formula; case; method; remark; force F exerted on the projectile [eV/Å]; distance from the impinging particle to its closest aluminum neighbor [angstrom]; signed depth of the projectile from the uppermost host atom (positive downward) [angstrom]; projectile KE [eV]
bare α-Al2O3(0001); one impact of a neutral 25 eV Ar atom, incident along the normal, aimed at a point 0.1 Å from the highest Al atom, on a line that passes 0.10 Å from Al at the top and 1.61 Å from O 0.1 Å below the top, slab at 0 K, at the moment of the greatest force on the projectile; r²SCAN molecular dynamics; one trajectory, not a mean; 51.0; 1.47; -1.29; 5.39